We ran r2SCAN meta-GGA on the superlattice intrinsic stacking fault on (1 1 1) with displacement vector 1/3[-1 -1 2] in L12 Al3Li and found that its area-normalized excess volume is 0.02 Å, its shortest Li-Li contact is 4.00 Å, its shortest Li-Al contact is 2.83 Å and its shortest Al-Al contact is 2.81 Å. When the reaction SiH3(nBu) → C4H11Si* + H* (by C-H scission, with the H going to the surface's N; SiH3(nBu) = butylsilane) on bare TiN(100) (1.16 nm² cell) is calculated with optB88-vdW//r2SCAN+rVV10 (remark: not checked against measurements), the reaction energy with the products still adsorbed and the surface annealed, referenced to the separated reactants is 0.06 eV. When N occupying the oxygen site in a-InGaZnO$_{4}$ cooled from the melt at 3 K/ps (at an O site originally bonded to Ga at 1.85 Å, Zn at 1.97 Å, Zn at 2.14 Å, In at 2.21 Å) is calculated with r2SCAN meta-GGA (remark: a learned potential made the glass; not checked against measurements, and a related check on crystals missed; a single hole may be bound too weakly; one site in one model; includes a lasting rearrangement of the glass), the effective U parameter (correlation energy) is 0.53 eV. When the band of the Hf-Cl stretch of Cl bonded to Hf (one mode per cell) at the reacting site after the step HfCl4 → HfCl3* + Cl* on clean (0001) surface of ruthenium (1.0 nm² cell) is calculated with rev-vdW-DF2 (remark: such values missed their lab check in r2SCAN+rVV10; the product may have lower forms), the harmonic vibrational frequency is 361 cm-1. When the reaction B-N + H2 → B-H + H-N of one molecule with one B-N bond in amorphous sp² network of BN (at one 1.51 Å bond picked for a low transition state and for a low product, with the attacked B bonded to 3 N, and the leaving N to 3 B at angles of 105° and 135° to the bond, in the product) is calculated with r2SCAN+rVV10 (remark: the glass is a bond-switching model), the q$_{Bader}$(attacked B) is 2.13 e, the Bader effective charge of the departing N atom is -1.91 e, the atoms-in-molecules (AIM) net charge of the molecule's attacking hydrogen is -0.63 e and the Bader charge on the transferred H atom is 0.42 e. We ran HSE06 + Boltzmann transport with a constant mean free path on La$_{2}$Zn$_{5}$Pb (No. 63) (r2SCAN structure, axes a < c < b) (remark: the same calculation in r2SCAN missed its lab check; a component's sign depends on the scattering that is assumed; so anisotropic that a polycrystal's value can lie far from the mean) and found that its 295 K ordinary Hall coeff. (low field, B along a, − for electrons, + for holes) is -6.16 ×10⁻¹⁰ m³/C, its 295 K ordinary Hall coeff. (low field, B along b, − for electrons, + for holes) is 1.81 ×10⁻¹⁰ m³/C, its ordinary Hall coefficient R$_{0}$ in the low-field limit (T = 295 K, H ∥ c, negative for electrons) is 0.062 ×10⁻¹⁰ m³/C and its orientationally averaged weak-field ordinary Hall coefficient at 295 K is -1.43 ×10⁻¹⁰ m³/C. We ran RPBE//PBE0-D3(BJ) on the gas-phase reaction Ni(CH2CHCH2)2 → Ni + CH2CHCH2CH2CHCH2 (remark: the same calculation in ωB97M-V missed its lab check on main-group barriers; the saddle lies below the separated products; the products need a change of spin) and found that its enthalpy of activation at 298 K for a single step is 123.0 kJ/mol. When water-induced Ga–P bond scission in aqueous Ga(OH)$_{2}$(H$_{2}$O)-PH$_{2}$ (a molecular model of GaP) (4 further explicit waters, in pure water, hydrolysis) is calculated with ωB97M-V/SMD//B3LYP-D4 (remark: this method missed its lab check; the change with temperature is unreliable; the metal has fewer neighbors than in many solids, so may react far more easily than its film; the metal may hold too few waters; ωB97M-V's barriers on metals are below measured ones), the Gibbs energy of activation at 80 °C taken as the largest increase from the reactants or any preceding minimum is 77.0 kJ/mol, the common logarithm of the transition-state theory (TST) rate per bond per second in pure water at 80 °C is 1.5, the Gibbs energy of activation at 160 °C taken as the largest increase from the reactants or any preceding minimum is 93.6 kJ/mol and the common logarithm of the transition-state theory (TST) rate per bond per second in pure water at 160 °C is 1.7. When gaseous SeBr(NH2) (name: amidobromoselenium) is calculated with binary-encounter-Bethe (BEB) theory on Hartree-Fock orbitals with an ωB97M-V threshold (remark: not checked against measurements), the k$_{iz}$ (Maxwellian, T$_{e}$ = 2 eV) is 4.6e-16 m³/s, the k$_{iz}$ (Maxwellian, T$_{e}$ = 3 eV) is 3.2e-15 m³/s, the k$_{iz}$ (Maxwellian, T$_{e}$ = 5 eV) is 1.8e-14 m³/s and the k$_{iz}$ (Maxwellian, T$_{e}$ = 10 eV) is 8.5e-14 m³/s. We ran ωB97X-D3(BJ) on the reactant complex of the gas-phase ligand exchange ScCl3 + Al(CH3)3 → Sc(CH3)Cl2 + Al(CH3)2Cl (singlet) and found that its distance between the Sc and Cl atoms whose bond is broken in the reaction is 2.29 Å, its bond order (Mayer) of the Sc–Cl bond broken on going from reactants to products is 1.05, its distance between the Al and C atoms whose bond is broken in the reaction is 1.99 Å, its bond order (Mayer) of the Al–C bond broken on going from reactants to products is 0.90, its Sc–C separation for the bond created by the reaction is 2.43 Å and its Mayer bond index of the Sc-C bond that the reaction creates is 0.47. We ran B2GP-PLYP-D3(BJ)//ωB97X-D3(BJ) on the gas-phase dissociation pyridine → C5H4N (SMILES [c]1ccncc1) + H (remark: not checked against measurements) and found that its energy required to break the bond at T = 0 K is 4.74 eV. We ran ωB97M-V//ωB97X-D3(BJ) on the gas-phase electron-impact dissociative ionization SeCl(NCO) + e⁻ → Cl⁺ + Se(NCO) + 2e⁻ (remark: not checked against measurements) and found that its thermodynamic threshold (T = 0 K) is 15.46 eV. We ran one-shot HSE06 on r2SCAN+rVV10 orbitals and geometries on a freestanding ZrO$_{2}$ membrane with (111) faces and 3 cation layers, derived from the monoclinic P21/c polymorph (with 4 H2O taken up on each face per 49 Å² cell) (remark: not checked against measurements; sensitive to the arrangement of H; the k-mesh can miss a band edge) and found that its ionisation energy (mean of both faces) is 7.16 eV, its E$_{vac}$ − E$_{CBM}$ averaged over both faces is 1.42 eV and its calculated bandgap (counting any surface states) is 5.74 eV. We ran r2SCAN+rVV10 on the reaction O-Hf(C5H5)(NMe2)2* + NH2 → O-Hf(C5H5)(NMe2)(NMeCH2)* + NH3 (hydrogen abstraction by a radical; following O-H* + HfCp(NMe2)3 → O-Hf(C5H5)(NMe2)2* + HNMe2; the grafted Hf is bonded to one O of the surface) on SiO$_{2}$(101) surface (α-cristobalite) bearing 4.9 OH/nm² as single silanols (1.63 nm² cell) and found that its zero-point energy correction to the activation energy from the adsorbed state is -0.06 eV, its zero-point energy correction to the transition-state energy relative to the separated reactants is -0.01 eV, its zero-point correction to E$_{ads}$ before reaction is 0.06 eV and its zero-point energy correction to the reaction energy from the separated reactants to the separated products is 0.04 eV. We ran DFT-LDA on Pca2₁ ZrO$_{2}$ with 18.8% Ti on the cation sites (stress-free, one quasi-random Zr26Ti6O64 cell) (remark: not checked against measurements) and found that its mean electronic dielectric constant is 5.91. When W_Si substitutional defect at the coincidence-site interface of tetragonal-phase WSi$_{2}$(110) and Ta-terminated WC-structured TaN(0001) (one antisite atom per 0.71 nm², matched at 4:9 surface cells, rotated by 0.2°, TaN strained by 3.1% and 2.3%) is calculated with r2SCAN meta-GGA (remark: this method missed its lab check; an idealized interface, with no sites tried inside the TaN; the host has moments that may be an artifact; the conductor would break within itself first), the Rice–Wang ΔW$_{sep}$ per antisite atom, antisite on the TaN fracture surface (negative = embrittling) is 2.12 eV and the antisite-induced change in the work of separation per area, TaN fracture surface is 0.48 J m-2. We ran r2SCAN+rVV10 on wurtzite ZnO with Li on 16.7% of the cation sites and Al on 16.7% of the cation sites (stress-free, one quasi-random Zn32Li8Al8O48 cell) (remark: this method missed its lab check) and found that its ε∞ (E ⊥ c) is 3.70 and its electronic dielectric constant along [0001] is 3.79. When a freestanding (110)-oriented tetragonal Hf$_{0.5}$Zr$_{0.5}$O$_{2}$ (P42/nmc) thin film with a thickness of 6 cation layers (indexed on a 3.6 × 3.6 × 5.2 Å cell, Hf and Zr in alternate planes, 2×1 cell, bare, held to its symmetry) is calculated with HSE06 on r2SCAN+rVV10 geometries (remark: not checked against measurements; keeps its phase only while its symmetry is held), the γ$_{surf}$ (mean of both faces) is 1.81 J m-2, the ΔE vs. bulk monoclinic (P21/c) is 618.0 meV per cation and the absolute vacuum-level difference between the two surfaces is 0.00 eV. When dissociative ionization of gas-phase ZrH$_{2}$Cl$_{2}$ by electron impact to give ZrHCl$_{2}$⁺ + H + 2e⁻ is calculated with r2SCAN-D4//ωB97X-D3(BJ) (remark: not checked against measurements), the thermodynamic threshold (T = 0 K) is 10.51 eV. When monoclinic (P21/c) ZrO$_{2}$ with La on 12.5% of cation sites and F on 6.25% of anion sites (stress-free, one quasi-random Zr28La4O60F4 cell) is calculated with HSE06 hybrid DFT (remark: not checked against measurements), the calculated bandgap (counting any defect levels) is 5.54 eV. When the reaction Ru(tmm)(CO)3 → Ru(tmm)(CO)2* + CO* (Ru(tmm)(CO)3 = tricarbonyl(trimethylenemethane)ruthenium) at a full inhibitor layer of (dimethylamino)trimethylsilane (bound by SiMe3(NMe2) → SiC5H14N* + ½ H2; 2.0 per nm²), less one molecule per cell, on bare molybdenum(110) (1.54 nm² cell) is calculated with optB88-vdW//r2SCAN+rVV10 (remark: not checked against measurements; from a constrained structure, not a true saddle), the apparent activation energy relative to the separated reactants is -4.42 eV, the reaction barrier from the adsorbed state is 0.46 eV and the E$_{TS}$(inhibited) − E$_{TS}$(uninhibited), each at its best site is 0.07 eV. When a neutral Li atom interacting with a neutral Cl atom in vacuum (lowest electronic state found, spin-unrestricted) is calculated with scalar-relativistic ωB97M-V (remark: unlike r2SCAN's), the difference between the numbers of majority- and minority-spin electrons at 0.1 Å is 0.00. We ran r2SCAN molecular dynamics on the recoil ejection of Br from the surface of initially bare monoclinic HfO2(-111), then modified (O replaced by 2 Br: 0.8 per nm²) (kick along the outward normal to the Br atom, which has 2 Br-Hf bonds to the surface and lies 0.20 Å below the highest atom, 1.31 nm² cell at 0 K, one trajectory after a recoil of 5.881 eV) (remark: the fragment may still share charge with the slab where its flight was stopped) and found that its magnetisation integrated within the Br's atomic spheres at t = 129.37 fs is 0.00 Bohr magnetons. We ran detailed balance with unit sticking on RPBE//rev-vdW-DF2 on Al(N(CH$_{3}$)$_{2}$)3 on the Al termination of Al$_{3}$Ti(110) (remark: the same calculation in rev-vdW-DF2 missed its lab check on binding energies) and found that its lg(k$_{des}$/s⁻¹) at T = 200 °C is 10.7, its lg(k$_{des}$/s⁻¹) at T = 300 °C is 12.2 and its lg(k$_{des}$/s⁻¹) at T = 400 °C is 13.3.